First-principles data

monoclinic HfO2 (-111) surface after fluorination (18.3 × 10¹⁴ F atoms/cm²), surface F atom (bonded to 3 Hf; 3.6 Å below the adsorbate-free surface's top heavy atom; one of 2 alike) beside intact adsorbed HfI4, surface coverage 0.76 nm⁻²
functional: r2SCAN+rVV10
remark: the surface is metastable, as it has a lower form; at best metastable, as a reacted form is lower; a bond of the surface opens
shortest F–Hf bond length: 2.16 Å
longest F–Hf bond: 2.55 Å